{"compound": "fluorinated monoclinic HfO2(001), with 7.6 bridging F per nm²", "system": "O atom (bonded to C) of intact adsorbed CO, coverage 0.95 per nm²", "method": "r²SCAN on r²SCAN+rVV10 geometries", "remark": "one of several forms of this termination; the surface is metastable, as it has a lower form", "initial-state Bader charge of O (no core hole) [e]": -1.10}